With PBE, we obtain for zinc sulfide in R3m, rhombohedral ([112̄0]–[0001] shear strain: +4.5%) an electron effective mass m* of 0.17 m_e. As measured, unstrained ZnS (phase not stated) has an electron mass of 0.27 m_e (300 K, zincblende and wurtzite not distinguished).
Calculations on zinc-blende indium phosphide in F4̄3m, cubic with PBE yield an electron effective mass m* of 0.03 m_e. When InP (F-43m) is measured, the electron mass is 0.08 m_e (cubic).
Calculations on Ba₅As₃H in P6₃/mcm, hexagonal with PBEsol (remark: doubtful) yield an electron effective mass m* of 0.27 m_e.
Calculations on Hf2GeSiO8 in I-4 (+1.2% biaxial strain in the (110) plane) with PBEsol (remark: doubtful) yield an electron effective mass m* of 1.16 m_e.
Calculations on ScInYGaN₄ in P2/m, monoclinic (under uniaxial strain of +1.6% in the [100] direction, other dimensions fixed) with GLLB-SC yield an electron effective mass m* of 0.12 m_e.
Calculations on ScBi₂AlO₆ in R3, rhombohedral (+1% (0001) biaxial strain) with PBE yield an electron effective mass m* of 0.55 m_e.
With PBEsol, we obtain for Mg2GeSiO6 in Cc (+4.5% shear strain between [100] and [010]) an electron effective mass m* of 0.43 m_e.
Calculations on CaPbHf2O6 in P4mm with PBEsol yield an electron effective mass m* of 0.49 m_e.
With PBEsol, we obtain for YAlN₂ in I4₁/amd, tetragonal an electron effective mass m* of 0.33 m_e.
Calculations on rhodium(III) oxide in R3̄c, rhombohedral (+3% (0001) biaxial strain) with PW91 (remark: doubtful: the gap is so narrow that the bands may be inverted) yield an electron effective mass m* of 1.95 m_e.
With r²SCAN, we obtain for zinc orthostannate in Pbam, orthorhombic (+0.5% (001) biaxial strain) an electron effective mass m* of 0.21 m_e. In experiments on unstrained Zn2SnO4 (Fd-3m), the electron mass is 0.23 m_e.
With GFN1-xTB (tight binding), we obtain for ordered Hf₀.₂₅Ti₀.₇₅O₂ in Cmmm, orthorhombic (-1.5% (100) biaxial strain) (remark: doubtful) an electron effective mass m* of 3.86 m_e.
Calculations on ordered CdSe₀.₇₅Te₀.₂₅ in Cm, monoclinic with vdW-DF-cx (remark: doubtful: the gap is so narrow that the bands may be inverted) yield an electron effective mass m* of 0.04 m_e.
With LDA, we obtain for ordered Mg₀.₅Zn₀.₅O in R3m, rhombohedral an electron effective mass m* of 0.25 m_e.
With PBE, we obtain for ordered Hf₀.₂₅Zr₀.₇₅O₂ in Amm2, orthorhombic (under uniaxial strain of +1.5% in the [100] direction, other dimensions fixed) an electron effective mass m* of 0.82 m_e.
Calculations on ordered Ga₀.₇₅Al₀.₂₅N in Pm, monoclinic (at 10 GPa) with PBEsol+D3 yield an electron effective mass m* of 0.23 m_e.
With LAK, we obtain for Cs2CdSeSO6 in R3m (at 4.5 GPa) an electron effective mass m* of 0.70 m_e.
Calculations on Al2B3N3P2 in Cm with r²SCAN yield an electron effective mass m* of 0.45 m_e.
Calculations on Tl₆SiGeF₁₄ in Cmmm, orthorhombic (at 4.5 GPa) with r²SCAN yield an electron effective mass m* of 0.48 m_e.
Calculations on PbB₂SnO₆ in R3̄, rhombohedral with PBE yield an electron effective mass m* of 0.50 m_e.
With PBE, we obtain for Te₂P₂O₉ in Cc, monoclinic (remark: doubtful) an electron effective mass m* of 2.34 m_e.
With PBEsol, we obtain for InGaAlP₃ in Cm, monoclinic (uniaxial [010] strain of -1%) (remark: doubtful) an electron effective mass m* of 0.34 m_e.
Calculations on cubic perovskite CsCdF3 in Pm-3m (-1.6% biaxial strain in the (001) plane) with PBEsol yield an electron effective mass m* of 0.40 m_e.
With PBE, we obtain for ordered Ge₁.₅Si₁.₅N₄ in C2, monoclinic an electron effective mass m* of 0.40 m_e.